Relaxed structures from a DFT study of the reaction SiH4* → SiH3* + H* on Si-terminated TaSi2(10-12) precovered with 7.9 CH3O per nm²

They can include metastable forms and reference structures, such as a clean host or a free molecule. Learned potentials proposed many of the starting structures, and made any amorphous part.

A slab (C12H36O12Si60Ta27), relaxed in rev-vdW-DF2 with the first 45 atoms held:
147
Lattice="14.3049 0 0 -4.6427 10.6756 0 0 0 25" pbc="T T F"
Si 10.787 1.638 6
Si 6.519 2.264 6.038
Si -0.298 5.197 6
Si 9.74 5.822 6.038
Si 2.923 8.755 6
Si -1.344 9.381 6.038
Si 13.721 0.529 6.488
Si 2.636 4.087 6.488
Si 5.857 7.646 6.488
Ta 8.317 0.564 6.88
Si 4.068 1.101 6.86
Ta 11.538 4.123 6.88
Si 7.289 4.66 6.86
Ta 0.454 7.681 6.88
Si 10.509 8.218 6.86
Ta 0.257 3.004 7.31
Ta 3.478 6.563 7.31
Ta 6.698 10.121 7.31
Ta 1.67 0.107 7.74
Ta 4.891 3.665 7.74
Ta 8.112 7.224 7.74
Si 9.069 3.049 7.759
Si -2.015 6.607 7.759
Si 1.205 10.166 7.759
Si 12.182 1.921 8.132
Si 1.098 5.48 8.132
Si 4.319 9.038 8.132
Si 6.761 2.045 8.581
Si 2.493 2.671 8.62
Si 9.981 5.604 8.581
Si 5.714 6.229 8.62
Si -1.103 9.162 8.581
Si 8.935 9.788 8.62
Si 9.695 0.936 9.069
Si -1.389 4.494 9.069
Si 1.831 8.053 9.069
Si 0.042 1.508 9.442
Si 3.263 5.067 9.442
Si 6.483 8.625 9.442
Ta 4.291 0.971 9.461
Ta 7.512 4.53 9.461
Ta 10.733 8.088 9.461
Ta 10.536 3.411 9.891
Ta -0.548 6.97 9.891
Ta 2.672 10.528 9.891
Ta 11.958 0.516 10.299
Si 5.02 3.453 10.332
Ta 0.855 4.084 10.3
Si 8.273 7.021 10.327
Ta 4.064 7.626 10.311
Si -2.812 10.564 10.308
Si 8.176 2.325 10.681
Si 11.378 5.85 10.736
Si 0.278 9.446 10.75
Si 4.932 10.195 11.138
Si 2.714 2.48 11.226
Si 12.777 3.058 11.173
Si 5.92 6.018 11.223
Si 1.682 6.658 11.211
Si 9.164 9.556 11.237
Si -2.146 8.495 11.648
Si 5.671 1.399 11.662
Si 8.903 4.939 11.757
Ta 0.281 1.366 11.998
Ta 3.455 4.982 12.034
Ta 6.738 8.523 12
Si 10.403 1.851 12.103
Si -0.779 5.491 12.136
Si 2.393 9.027 12.064
Ta 3.36 0.301 12.401
Ta 6.542 3.821 12.393
Ta 9.819 7.367 12.451
Ta 7.916 0.813 12.774
Si 12.189 0.253 12.908
Si 1.051 3.725 12.878
Si 4.41 7.932 12.856
Ta 11.2 4.322 12.964
Ta 0.028 8.041 12.977
Si 4.149 2.733 13.216
Si -3.669 9.806 13.203
Si 7.435 6.444 13.326
Si 8.81 3.076 13.42
Si 1.309 5.88 13.748
Si -2.35 6.833 13.687
Si 12.885 2.49 13.767
O 3.926 6.548 13.794
Si 5.291 10.16 13.811
O 6.58 5.182 14.22
O 8.817 6.627 14.391
Si 4.973 0.074 14.451
O 6.62 0.719 14.59
O 9.759 3.766 14.704
O -1.381 7.8 14.706
O 0.825 9.12 14.747
O 11.795 5.514 14.818
C 4.286 6.432 15.186
O 13.236 2.226 15.412
H 2.437 3.803 15.445
H 4.371 5.367 15.423
O 1.484 5.663 15.421
H 5.243 6.945 15.354
H 2.785 8.943 15.426
H 0.847 1.4 15.485
H 7.448 9.288 15.471
O 5.475 9.965 15.487
H 10.192 1.906 15.598
C 6.808 4.757 15.568
H 13.82 0.242 15.713
H 2.932 1.755 15.688
H 7.86 4.48 15.712
C 9.068 7.071 15.721
H 9.439 8.109 15.697
H -2.2 9.431 15.701
H 7.482 2.182 15.762
H 6.155 3.891 15.755
H 3.507 6.886 15.807
C 1.756 8.762 15.777
C 7.185 1.13 15.852
C -0.154 1.272 15.93
C 10.115 2.973 15.86
C -1.762 8.447 15.928
O 4.448 0.37 16.026
H -1.372 4.216 15.984
C -1.69 5.264 15.98
H -0.805 5.911 15.976
H 1.609 7.704 16.015
H 8.075 0.521 16.064
C 1.817 4.452 16.088
H 11.076 3.321 16.242
H 9.834 6.413 16.162
C 6.63 9.52 16.175
H 6.548 5.563 16.271
H 8.155 7.026 16.332
H 0.903 3.902 16.366
H -2.501 7.822 16.448
C 3.588 1.383 16.492
H 9.339 3.107 16.632
H -0.873 8.58 16.556
H 6.44 1.019 16.651
H 1.559 9.377 16.668
H 6.392 8.61 16.757
H 4.164 2.242 16.888
H -2.298 5.471 16.878
H 6.97 10.303 16.875
H -0.093 1.409 17.023
H 2.383 4.697 17.002
H 2.964 0.977 17.307
